formula & symmetry & case & theory & remark & result \\
\hline
YPt$_5$Al$_2$ & #69 & - & r2SCAN & - & cell parameter a 5.789 angstrom; b 5.791 angstrom; lattice constant c 15.08 angstrom; mass density 14.69 g/cm^3; mean NN distance 2.654 angstrom; average distance d$_{avg}$ from Al to the 12 nearest atoms 2.694 angstrom \\
PbSn$_4$S$_5$(100) slab & #79 & t$_{film}$ = 9.1 Å & AM05 & doubtful: it includes the strain energy of another functional's geometry & γ$_{surf}$ 0.3 J m⁻² \\
NiAg2Cu4 & I4mm & (100) surface, 4.1 Å film & HSE06 & - & largest single-site spin moment (m$_{max}$) 1.036 Bohr magnetons \\
Ti$_3$InN(100) slab & #12 & t$_{film}$ = 13.3 Å & WC & - & work function φ 3.6 eV \\